Relaxed structures from a DFT study of C on P's site next to Se on P's site in InP (F-43m)

They can include metastable forms, forms that only their symmetry keeps from distorting, and reference structures, such as a clean host or a free molecule. Many lattices were held, and may come from another functional. Learned potentials proposed many of the starting structures, and made any amorphous part.

A supercell with the defect (1 C, 32 In, 30 P and 1 Se atoms), relaxed in r2SCAN:
64
Lattice="0 0 11.8134 0 11.8135 0 -11.8135 0 0" pbc="T T T"
In -5.892 0.03 0.001
In -8.881 8.842 0.007
In -2.758 3.156 0.165
In -0.184 5.75 0.157
P -4.388 1.551 1.441
C -1.484 4.458 1.449
P -10.378 1.523 1.481
P -7.382 4.438 1.469
P -10.383 7.344 1.453
P -4.381 7.34 1.493
P -7.382 10.343 1.475
P -1.462 10.331 1.463
In -0.092 3.25 2.657
In -2.758 5.742 2.751
In -3.054 11.745 2.85
In -8.876 0.035 2.935
In -5.9 2.963 2.943
In -8.875 5.919 2.938
In -5.893 8.833 2.932
In -0.003 8.836 2.949
P -7.383 1.488 4.419
Se -1.463 1.508 4.398
P -10.379 4.426 4.383
P -4.388 4.466 4.356
P -1.494 7.34 4.378
P -7.383 7.38 4.419
P -10.329 10.332 4.41
P -4.438 10.326 4.438
In -5.922 0.009 5.898
In -8.876 2.972 5.871
In -5.891 5.905 5.877
In 0 5.926 5.879
In -2.946 8.824 5.878
In -8.854 8.854 5.903
In -3.053 3.057 5.975
In -11.74 11.732 5.988
P -10.33 1.497 7.388
P -4.436 1.469 7.394
P -7.382 4.432 7.377
P -1.461 4.444 7.389
P -10.336 7.381 7.382
P -4.43 7.38 7.38
P -7.384 10.339 7.382
P -1.495 10.315 7.405
In -8.856 0.005 8.866
In -2.946 0.029 8.897
In -5.893 2.975 8.886
In -0.004 2.958 8.884
In -8.88 5.9 8.879
In -2.96 5.918 8.878
In 0.001 8.83 8.89
In -5.913 8.861 8.86
P -7.383 1.488 10.34
P -7.384 7.38 10.34
P -10.337 10.339 10.34
P -4.43 10.34 10.34
P -1.494 1.529 10.38
P -4.381 4.413 10.379
P -10.383 4.454 10.376
P -1.461 7.344 10.376
In -0.001 0.028 11.795
In -8.875 2.969 11.801
In -5.884 5.914 11.806
In -2.96 8.842 11.802

A supercell with the defect (1 C, 32 In, 30 P and 1 Se atoms), relaxed in HSE06:
64
Lattice="0 0 11.8134 0 11.8135 0 -11.8135 0 0" pbc="T T T"
In -5.89 0.03 0.002
In -8.881 8.841 0.007
In -2.756 3.157 0.167
In -0.187 5.748 0.159
P -4.388 1.551 1.442
C -1.483 4.457 1.45
P -10.379 1.524 1.48
P -7.383 4.438 1.469
P -10.384 7.344 1.453
P -4.381 7.34 1.492
P -7.382 10.343 1.474
P -1.463 10.332 1.462
In -0.092 3.25 2.657
In -2.757 5.739 2.75
In -8.877 0.035 2.934
In -5.901 2.963 2.944
In -8.875 5.919 2.937
In -5.893 8.833 2.931
In -0.004 8.836 2.949
In -3.052 11.746 2.852
P -7.384 1.488 4.419
Se -1.462 1.507 4.4
P -10.379 4.427 4.383
P -4.388 4.464 4.356
P -1.495 7.34 4.377
P -7.383 7.379 4.418
P -10.329 10.331 4.41
P -4.438 10.326 4.437
In -5.923 0.009 5.897
In -8.876 2.972 5.872
In -5.89 5.905 5.877
In -0.001 5.926 5.879
In -2.946 8.824 5.878
In -8.853 8.853 5.903
In -3.051 3.055 5.975
In -11.738 11.731 5.989
P -10.33 1.497 7.389
P -4.437 1.47 7.393
P -7.382 4.432 7.377
P -1.463 4.445 7.389
P -10.337 7.381 7.381
P -4.431 7.38 7.38
P -7.385 10.339 7.381
P -1.494 10.316 7.405
In -8.854 0.005 8.867
In -2.945 0.029 8.896
In -5.892 2.975 8.886
In -0.004 2.958 8.885
In -8.881 5.9 8.879
In -2.96 5.918 8.88
In 0.001 8.83 8.891
In -5.913 8.86 8.86
P -7.383 1.489 10.34
P -7.385 7.38 10.339
P -10.337 10.34 10.34
P -4.431 10.341 10.34
P -1.494 1.53 10.38
P -4.381 4.414 10.38
P -10.385 4.455 10.376
P -1.462 7.344 10.376
In -0.001 0.029 11.795
In -8.875 2.97 11.801
In -5.884 5.914 11.806
In -2.96 8.841 11.802

A supercell with the defect (1 C, 32 In, 30 P and 1 Se atoms), relaxed in PBEsol:
64
Lattice="0 0 11.8134 0 11.8135 0 -11.8135 0 0" pbc="T T T"
In -5.89 0.03 0.001
In -8.88 8.842 0.007
In -2.756 3.158 0.167
In -0.185 5.748 0.158
P -4.389 1.556 1.438
C -1.485 4.461 1.446
P -10.381 1.525 1.48
P -7.384 4.438 1.469
P -10.386 7.343 1.451
P -4.379 7.338 1.494
P -7.382 10.343 1.474
P -1.461 10.33 1.462
In -0.098 3.251 2.655
In -2.756 5.74 2.749
In -8.877 0.036 2.934
In -5.902 2.964 2.944
In -8.877 5.919 2.937
In -5.892 8.834 2.93
In -0.004 8.835 2.95
In -3.054 11.747 2.851
P -7.384 1.488 4.419
Se -1.462 1.509 4.397
P -10.381 4.426 4.382
P -4.388 4.469 4.351
P -1.495 7.338 4.376
P -7.383 7.379 4.417
P -10.327 10.329 4.409
P -4.439 10.324 4.438
In -5.923 0.009 5.898
In -8.877 2.973 5.871
In -5.889 5.905 5.876
In -0.001 5.926 5.879
In -2.945 8.823 5.878
In -8.853 8.853 5.903
In -3.053 3.056 5.973
In -11.739 11.732 5.987
P -10.329 1.498 7.39
P -4.438 1.469 7.396
P -7.382 4.433 7.377
P -1.461 4.445 7.391
P -10.336 7.38 7.382
P -4.43 7.38 7.381
P -7.383 10.338 7.382
P -1.495 10.314 7.406
In -8.854 0.003 8.867
In -2.945 0.029 8.897
In -5.892 2.975 8.886
In -0.004 2.957 8.886
In -8.88 5.9 8.879
In -2.96 5.917 8.88
In -11.812 8.829 8.89
In -5.912 8.86 8.861
P -7.383 1.489 10.341
P -7.384 7.38 10.341
P -10.337 10.338 10.341
P -4.429 10.339 10.341
P -1.496 1.531 10.383
P -4.38 4.412 10.381
P -10.385 4.456 10.377
P -1.459 7.342 10.378
In -0.001 0.028 11.794
In -8.877 2.97 11.801
In -5.884 5.913 11.807
In -2.959 8.84 11.803

A supercell with the defect (1 C, 32 In, 30 P and 1 Se atoms), relaxed in RPBE:
64
Lattice="0 0 11.8134 0 11.8135 0 -11.8135 0 0" pbc="T T T"
In -5.89 0.03 0.001
In -8.88 8.842 0.008
In -2.759 3.155 0.164
In -0.183 5.75 0.156
P -4.389 1.556 1.435
C -1.485 4.46 1.447
P -10.385 7.343 1.449
P -10.379 1.522 1.483
P -7.384 4.438 1.469
P -4.38 7.34 1.497
P -7.381 10.343 1.474
P -1.459 10.33 1.462
In -0.092 3.249 2.657
In -2.758 5.743 2.752
In -3.056 11.746 2.848
In -8.875 0.035 2.933
In -5.902 2.964 2.943
In -8.877 5.92 2.938
In -5.893 8.834 2.931
In -0.003 8.835 2.951
P -7.383 1.488 4.419
Se -1.459 1.51 4.396
P -10.38 4.424 4.384
P -4.389 4.471 4.351
P -1.498 7.339 4.378
P -7.383 7.38 4.418
P -10.326 10.329 4.409
P -4.438 10.325 4.439
In -5.923 0.01 5.898
In -8.876 2.974 5.871
In -5.89 5.905 5.876
In -0.001 5.928 5.879
In -2.946 8.824 5.879
In -8.853 8.854 5.904
In -3.055 3.058 5.974
In -11.739 11.731 5.988
P -10.329 1.5 7.389
P -4.437 1.467 7.395
P -7.381 4.432 7.377
P -1.459 4.446 7.391
P -10.335 7.38 7.382
P -4.431 7.38 7.381
P -7.384 10.339 7.382
P -1.496 10.315 7.406
In -8.856 0.005 8.866
In -2.945 0.028 8.897
In -5.893 2.975 8.886
In -0.004 2.957 8.886
In -8.88 5.899 8.879
In -2.96 5.918 8.88
In 0 8.83 8.89
In -5.913 8.86 8.86
P -7.384 1.488 10.34
P -7.384 7.379 10.341
P -10.336 10.338 10.34
P -4.43 10.339 10.341
P -1.498 1.53 10.382
P -4.38 4.41 10.38
P -10.385 4.457 10.377
P -1.457 7.343 10.377
In -0.001 0.028 11.793
In -8.877 2.968 11.801
In -5.883 5.914 11.806
In -2.959 8.84 11.803
